With RPBE on r²SCAN geometries, we obtain for substitutional Si on the W site in amorphous W2N (mean over sites) (remark: not checked against measurements; a learned potential made the glass; some hops differ from the host atom's; sites were chosen for an easy hop of the host's atom) an Eb(solute–V_W), neighbouring pair, positive for attraction of -0.20 eV.
With RPBE on r²SCAN geometries, we obtain for substitutional Y on the W site in amorphous W64B20N16 (mean over sites) (remark: not checked against measurements; a learned potential made the glass; only 2 sites gave a value; sites were chosen for an easy hop of the host's atom) an Eb(solute–V_W), neighbouring pair, positive for attraction of 0.93 eV.
Calculations on substitutional B on the W site in amorphous W64B20N16 (mean over sites) with RPBE on r²SCAN geometries (remark: not checked against measurements; a learned potential made the glass; only 1 site gave a value; sites were chosen for an easy hop of the host's atom) yield an Eb(solute–V_W), neighbouring pair, positive for attraction of 0.16 eV and a vacancy-mechanism activation energy referenced to W self-diffusion, ΔEm − Eb with Eb positive for attraction of 0.12 eV.
Calculations on substitutional In on the W site in amorphous W2C (mean over sites) with PBEsol on r²SCAN geometries (remark: not checked against measurements; a learned potential made the glass; only 1 site gave a value; sites were chosen for an easy hop of the host's atom) yield an Eb(solute–V_W), neighbouring pair, positive for attraction of -0.38 eV, an activation barrier for a jump into an adjacent vacant W site of 0.61 eV and a vacancy-mechanism activation energy referenced to W self-diffusion, ΔEm − Eb with Eb positive for attraction of 0.03 eV.
With DFT-r2SCAN, we obtain for substitutional Mg on the W site in amorphous Ru46W28N26 (mean over sites) (remark: not checked against measurements; a learned potential made the glass; only 2 sites gave a value; sites were chosen for an easy hop of the host's atom) an Eb(solute–V_W), neighbouring pair, positive for attraction of -0.30 eV, an activation barrier for a jump into an adjacent vacant W site of 0.20 eV and a vacancy-mechanism activation energy referenced to W self-diffusion, ΔEm − Eb with Eb positive for attraction of -0.80 eV.
With RPBE on r²SCAN geometries, we obtain for substitutional Si on the W site in amorphous W36Si14N50 (mean over sites) (remark: not checked against measurements; a learned potential made the glass; sites were chosen for an easy hop of the host's atom) an Eb(solute–V_W), neighbouring pair, positive for attraction of 0.23 eV.
With PBEsol on r²SCAN geometries, we obtain for substitutional Ta on the W site in amorphous W39Si23N38 (mean over sites) (remark: not checked against measurements; a learned potential made the glass; sites were chosen for an easy hop of the host's atom) an Eb(solute–V_W), neighbouring pair, positive for attraction of -0.17 eV, an activation barrier for a jump into an adjacent vacant W site of 1.38 eV and a vacancy-mechanism activation energy referenced to W self-diffusion, ΔEm − Eb with Eb positive for attraction of 0.11 eV.